Simulation summary

Compound & Symmetry & System & Functional & Remark & A_iso(⁶⁹Ga) [MHz] & ⁶⁹Ga anisotropic hyperfine parameter b (A∥ = a + 2b) [MHz] \\
\hline
beta-gallium(III) oxide & C2/m, monoclinic & gallium-site arsenic (As_Ga), charge +1, spin 1/2, on the Ga site with 4 O at a mean 1.84 Å, about Cs symmetry, nucleus: Ga with 4 O at 1.83 to 1.86 Å, 5.89 Å from the atom with the most spin & HSE06 hybrid DFT & this charge is never the stable one; the isotropic part lacks core polarization & 22.4 & 1.27 \\
wurtzite gallium(III) nitride & - & arsenic-manganese pair (As_N–Mn_Ga), charge +1, spin 3/2, about Cs symmetry, nucleus: Ga with 4 N at 1.91 to 1.97 Å, 2.84 Å from the atom with the most spin, mean of 2 alike & PBEsol on HSE06 geometries & the isotropic part lacks core polarization & 16.6 & 1.26 \\